Computed values

Formula	Symmetry	Case	Functional	Result
Zr6NbC7	R-3m	-	DFT-PBEsol	lattice parameter a 3.277 Å; lattice constant c 56.25 Å
Ba2MgTeO6	Fm-3m	Ta substituting for Te, 1 in 4	DFT-r2SCAN	lattice parameter a 8.156 Å; mean distance between the dopant and its 6 nearest neighbours 2.000 Å; volume change per atom 0.662 %
SnGe6STe6	Cm	-	DFT-r2SCAN	lattice parameter a 7.822 Å; b 4.184 Å; lattice constant c 24.12 Å
Mo7W	R-3m	-	DFT-r2SCAN	lattice parameter a 8.916 Å; lattice constant c 10.92 Å
BeS3Te2Zn4	R3m	-	DFT-r2SCAN	lattice parameter a 3.959 Å; lattice constant c 48.68 Å
F6InTiTl	Cm	-	DFT-r2SCAN	lattice parameter a 9.669 Å; b 6.195 Å; lattice constant c 4.932 Å; density 5.412 g/cc; average nearest-neighbor distance 2.048 Å; β (conventional cell) 92.30 °
AgCuHgSe4Si	I-4	indium incorporated on the mercury sublattice (In_Hg), 1 in 4	DFT-r2SCAN	lattice parameter a 5.938 Å; lattice constant c 11.01 Å; mean distance between the dopant and its 4 nearest neighbours 2.755 Å; volume change per atom 0.733 %
As4Ga4HgS	Cm	-	DFT-r2SCAN	lattice parameter a 6.972 Å; b 4.025 Å; lattice constant c 16.78 Å
Cu2O4Sc	I4_1/a	-	DFT-r2SCAN	lattice parameter a 5.430 Å; lattice constant c 9.353 Å
MgInBi	F-43m	-	DFT-r2SCAN	lattice parameter a 7.057 Å
GaIn2PSb2	P3m1	-	DFT-r2SCAN	lattice parameter a 4.383 Å; lattice constant c 10.77 Å
Pt5Se6Te4	P-1	-	rVV10	lattice parameter a 3.950 Å; b 6.629 Å; lattice constant c 14.58 Å
Ba3SrNb2O9	P-3m1	H substituting for O (6-fold site), 1 in 18	DFT-r2SCAN	lattice parameter a 5.994 Å; lattice constant c 7.506 Å; mean distance between the dopant and its 2 nearest neighbours 2.231 Å; volume change per atom -0.592 %
Bi2Na	Fd-3m	potassium incorporated on the sodium sublattice (K_Na), 12.5% K	DFT-r2SCAN	lattice parameter a 9.349 Å
MgO7Zn6	I-4m2	-	DFT-r2SCAN	lattice parameter a 3.226 Å; lattice constant c 31.75 Å
CInNbTa	P-6m2	-	DFT-r2SCAN	lattice parameter a 3.168 Å; lattice constant c 14.44 Å
MoOCl3	C2	P substituting for O, 1 in 6	r2SCAN+rVV10	lattice parameter a 12.02 Å; b 4.193 Å; lattice constant c 10.45 Å; avg. dopant–NN distance 2.079 Å; volume change per atom 4.145 %
AgCsNa2O2	Fmmm	-	DFT-HSE06	lattice parameter a 6.724 Å; b 6.728 Å; density 4.574 g/cc; average nearest-neighbor distance 2.338 Å; mean bond length at the Ag site for 2-fold coordination 2.016 Å
scheelite-type CaO4W	-	ruthenium incorporated on the calcium sublattice (Ru_Ca), 25% Ru	DFT-HSE06	lattice parameter a 5.248 Å; lattice constant c 11.29 Å; mean distance between the dopant and its 8 nearest neighbours 2.436 Å; volume change per atom -1.514 %
CoGaHfNi	F-43m	germanium incorporated on the gallium sublattice (Ge_Ga), 1 in 8	DFT-r2SCAN	lattice parameter a 6.044 Å; mean distance between the dopant and its 8 nearest neighbours 2.609 Å; volume change per atom 0.047 %
TiV7	R-3m	-	DFT-PBEsol	lattice parameter a 8.462 Å; lattice constant c 10.32 Å
Ga2PdY	Cmcm	tin incorporated on the gallium sublattice (Sn_Ga), 1 in 16	DFT-r2SCAN	lattice parameter a 4.414 Å; b 10.16 Å; lattice constant c 6.623 Å; mean distance between the dopant and its 5 nearest neighbours 2.733 Å; volume change per atom 1.280 %
Y2Ru3Ge5	C2/c	-	DFT-r2SCAN	lattice parameter a 13.68 Å; b 9.823 Å; lattice constant c 5.753 Å
C2Nb2Zr	-	(100) thin film, about 10 Å thick (on the ordered crystal's own axes)	DFT-PBEsol	lattice parameter a 4.348 Å; b 9.872 Å; average nearest-neighbor distance 2.142 Å; thickness d from the bottommost to the topmost atom 7.906 Å
VSnS2Se2	P-3m1	-	r2SCAN+rVV10	lattice parameter a 3.555 Å; lattice constant c 12.05 Å
B11 TiAg	P4/nmm	Sn substituting for Ti, 1 in 16	DFT-r2SCAN	lattice parameter a 2.901 Å; lattice constant c 8.198 Å; mean distance between the dopant and its 12 nearest neighbours 2.903 Å; volume change per atom 0.637 %
Ga6AsSb5	C2	-	DFT-PBEsol	lattice parameter a 6.019 Å; b 18.16 Å; lattice constant c 6.049 Å
Ga3Mn2Ti	Cmmm	-	DFT-PBEsol	lattice parameter a 3.820 Å; b 11.36 Å; lattice constant c 3.784 Å; density 7.421 g/cc; average nearest-neighbor distance 2.644 Å; smallest interatomic separation 2.622 Å
CSY2	P6_3/mmc	-	DFT-r2SCAN	lattice parameter a 3.712 Å; lattice constant c 12.90 Å
CoVO4	Cmcm	-	DFT-PBEsol	lattice parameter a 5.403 Å; b 8.136 Å; lattice constant c 5.746 Å
AgSr2Zn	P4/mmm	-	DFT-r2SCAN	lattice parameter a 3.904 Å; lattice constant c 7.715 Å; density 4.922 g/cc; average nearest-neighbor distance 3.360 Å; smallest interatomic separation 3.352 Å
Al6Cu7	R-3m	palladium incorporated on the copper sublattice (Pd_Cu) (12-fold site), 1 in 28	DFT-r2SCAN	lattice parameter a 4.903 Å; lattice constant c 25.21 Å; mean distance between the dopant and its 12 nearest neighbours 2.645 Å; volume change per atom 0.742 %